Simulation summary

[r2SCAN+rVV10] OH-terminated SiO2(101) (α-cristobalite, single silanols, 4.9 OH nm⁻²), etch step (*O)3Si(OCH3) + H2O(g) → (*O)3Si(OH) + CH3OH(g) (H2O replacing OCH3), 1.63 nm² supercell: zero-point correction to the activation barrier (from the adsorbed state) = -0.08 eV, zero-point correction to the transition-state energy (relative to the separated reactants) = 0.04 eV, zero-point correction to the adsorption energy before reaction = 0.12 eV, zero-point correction to the reaction energy (from the separated reactants to the separated products) = 0.05 eV
[r2SCAN+rVV10] dimerized Ge(100)-(2×1) with one terminal Ge-H bond per dimer atom, etch step (*Ge)GeF3 + HF(g) + H2O(g) → *GeH + GeF4(g) + H2O(g) (HF breaking the last Ge-Ge back bond, with H2O as the proton's relay; once the site has reacted with 2 HF), 1.28 nm² supercell: zero-point correction to the activation barrier (from the adsorbed state) = -0.10 eV, zero-point correction to the transition-state energy (relative to the separated reactants) = 0.06 eV, zero-point correction to the co-adsorption energy of both molecules before reaction = 0.16 eV
[r2SCAN+rVV10] otherwise clean Si(001)-2×1, reaction OH* → O* + H* (decomposition of an adsorbed fragment; the group's H moves to a surface Si atom that is two bonds from its site, and its O atom bonds to a surface Si atom that is bonded to its site) at the two atoms of one dimer (Si-OH and Si-H), 2.36 nm² cell (remark: its electronic state is in doubt): zero-point correction to the activation barrier (from the start of the path) = -0.15 eV
[r2SCAN+rVV10] clean Si(001)-2×1, with one Ge atom just under the site, reaction SiH4(g) → SiH3* + H* (dissociative adsorption) at the two atoms of one dimer (bare Si and bare Si), 2.36 nm² cell: zero-point correction to the activation barrier (from the adsorbed state) = -0.02 eV, zero-point correction to the transition-state energy (relative to the separated reactants) = 0.02 eV, zero-point correction to the adsorption energy before reaction = 0.04 eV, zero-point correction to the reaction energy (from the separated reactants to the product) = 0.06 eV
[r2SCAN+rVV10] fluorinated anatase TiO2(101), with 5.2 terminal F and 5.2 bridging F per nm², etch step *TiF2 + HCl(g) → *TiF2-Cl + H (on 1 F) (HCl splitting its H-Cl bond), 1.16 nm² supercell: zero-point correction to the activation barrier (from the adsorbed state) = -0.03 eV, zero-point correction to the transition-state energy (relative to the separated reactants) = 0.01 eV, zero-point correction to the adsorption energy before reaction = 0.03 eV
[r2SCAN+rVV10] bare WO3(001) slab of the monoclinic polymorph, reaction SiMe3(NMe2) → SiMe3* + NMe2* (dissociative adsorption), surface cell area 1.08 nm²: zero-point correction to the activation barrier (from the adsorbed state) = -0.03 eV, zero-point correction to the transition-state energy (relative to the separated reactants) = -0.03 eV, zero-point correction to the adsorption energy before reaction = 0.00 eV
[r2SCAN+rVV10] H-covered Si(001)-2×1, reaction H* + H* → H2(g) (recombinative desorption) at neighbouring atoms of two dimers in one row (Si-H and C-H), 2.36 nm² cell: zero-point correction to the activation barrier = -0.19 eV, zero-point correction to the reaction energy (to the separated products) = -0.25 eV
[r2SCAN+rVV10] hydroxyl-covered α-Al2O3(0001) surface bearing 15.3 bridging OH groups nm⁻², reaction O-H* + AlBr3 → O-AlBr2* + HBr (first ligand exchange), surface cell area 1.37 nm²: zero-point correction to the activation barrier (from the adsorbed state) = -0.16 eV, zero-point correction to the transition-state energy (relative to the separated reactants) = -0.12 eV, zero-point correction to the adsorption energy before reaction = 0.03 eV, zero-point correction to the reaction energy (from the separated reactants to the separated products) = -0.14 eV
[r2SCAN+rVV10] monoclinic HfO2(-111) with hydroxyl coverages of 2.3 OH/nm² (terminal) and 2.3 OH/nm² (bridging), reaction O-SiMe2(NMe2)* + H2O → O-SiMe2(OH)* + HNMe2 (co-reactant's ligand exchange; following O-H* + SiMe2(NMe2)2 → O-SiMe2(NMe2)* + HNMe2; the grafted Si is bonded to one O of the surface), surface cell area 1.31 nm²: zero-point correction to the activation barrier (from the adsorbed state) = -0.07 eV, zero-point correction to the transition-state energy (relative to the separated reactants) = 0.04 eV, zero-point correction to the adsorption energy before reaction = 0.11 eV, zero-point correction to the reaction energy (from the separated reactants to the separated products) = 0.14 eV
[r2SCAN+rVV10] amorphous Si3N4 with 4.3 NH2 and 4.3 NH per nm², etch step (*N)2(*NH)Si(NH2) + HF(g) → (*N)2SiF(NH2)···*NH2 (HF adding across the Si-N back bond (to *NH), with a neighbouring group of the surface as the proton's relay), at the Si that starts bonded to N at 1.71, N at 1.71, N at 1.81 and N at 1.85 Å, 1.16 nm² cell (remark: one patch of a glass that a learned potential made; one site of one small amorphous model; the saddle covers only a later part of the step; the surface is metastable, as it has a lower form): zero-point correction to the activation barrier (from the start of the path) = 0.00 eV, zero-point correction to the transition-state energy (relative to the separated reactants) = 0.12 eV
[r2SCAN+rVV10] bare W(110), reaction HfCl4 → HfCl3* + Cl* (dissociative adsorption), 1.13 nm² cell: zero-point correction to the activation barrier (from the adsorbed state) = -0.01 eV, zero-point correction to the transition-state energy (relative to the separated reactants) = 0.01 eV, zero-point correction to the adsorption energy before reaction = 0.02 eV, zero-point correction to the reaction energy (from the separated reactants to the product) = 0.02 eV
[r2SCAN+rVV10] hydroxylated monoclinic ZrO2(-111) with 4.5×10¹⁴ cm⁻² bridging OH groups, reaction O-Zr(C5H5)(NMe2)2* + H2O → O-Zr(C5H5)(NMe2)(OH)* + HNMe2 (co-reactant's ligand exchange; following O-H* + ZrCp(NMe2)3 → O-Zr(C5H5)(NMe2)2* + HNMe2; the grafted Zr is bonded to two O of the surface), surface cell area 1.33 nm²: zero-point correction to the activation barrier (from the adsorbed state) = -0.06 eV, zero-point correction to the transition-state energy (relative to the separated reactants) = 0.05 eV, zero-point correction to the adsorption energy before reaction = 0.11 eV, zero-point correction to the reaction energy (from the separated reactants to the separated products) = 0.05 eV
[r2SCAN+rVV10] otherwise pristine InP(001)-2×4 in the mixed-dimer model, reaction C2H5* + H* → C2H6(g) (recombinative desorption) at the two atoms of one dimer (In-C2H5 and P-H), surface cell area 2.77 nm² (remark: the surface rearranged as it relaxed): zero-point correction to the activation barrier = -0.08 eV, zero-point correction to the reaction energy (to the separated products) = 0.07 eV
[r2SCAN+rVV10] GaN(0001) surface with spectator H adatoms away from the reaction site, reaction NH3(g) + CH3* → NH2* + CH4(g) (exchange with a surface group; the molecule's H atom bonds to the surface group's C atom, and the rest of the molecule stays on the surface) at a surface Ga atom, 3/4 ML H, with an H-terminated Ga neighbour, 1.05 nm² supercell: zero-point correction to the activation barrier (from the adsorbed state) = -0.17 eV, zero-point correction to the transition-state energy (relative to the separated reactants) = -0.02 eV, zero-point correction to the adsorption energy before reaction = 0.15 eV, zero-point correction to the reaction energy (from the separated reactants to the separated products) = 0.05 eV
[r2SCAN+rVV10] otherwise H-covered AlN(0001)-2×2 with N adatoms, reaction NH2* + H* → NH3(g) (recombinative desorption) at an adatom and the nearest rest atom (N-H and Al-NH2), 1.00 nm² surface cell: zero-point correction to the activation barrier = -0.09 eV, zero-point correction to the reaction energy (to the separated products) = -0.05 eV
[r2SCAN+rVV10] adsorbate-free Ru(0001), etch step NF3(g) → F (on 2 Ru) + 2 F (each on 3 Ru) + N (on 1 Ru) (NF3 breaking its N-F bond), surface unit cell of 1.01 nm²: zero-point correction to the activation barrier (from the adsorbed state) = -0.02 eV, zero-point correction to the transition-state energy (relative to the separated reactants) = -0.04 eV, zero-point correction to the adsorption energy before reaction = -0.02 eV, zero-point correction to the reaction energy (from the separated reactants to the product) = -0.07 eV
[r2SCAN+rVV10] GaAs(110) surface terminated by one OH per top-layer Ga and one H per top-layer As, reaction O-H* + MoO2Cl2 → O-MoO2Cl* + HCl (first ligand exchange), surface cell area 1.35 nm²: zero-point correction to the activation barrier (from the adsorbed state) = -0.16 eV, zero-point correction to the transition-state energy (relative to the separated reactants) = -0.09 eV, zero-point correction to the adsorption energy before reaction = 0.07 eV, zero-point correction to the reaction energy (from the separated reactants to the separated products) = -0.08 eV
[r2SCAN+rVV10] hydroxylated MgO(111), with 13.1 bridging OH per nm², reaction O-H* + MgCp2 → O-Mg(C5H5)* + CpH (first ligand exchange), 0.91 nm² cell (remark: crowded by its periodic images): zero-point correction to the activation barrier (from the adsorbed state) = -0.11 eV, zero-point correction to the transition-state energy (relative to the separated reactants) = -0.10 eV